Ca₂Y₂AgAuSe₂Te₄ (Amm2) was studied in hybrid DFT (HSE06), where its theoretical smallest direct gap equals 1.580 eV and its hole mass (harmonic mean over directions) equals 0.411 m_e.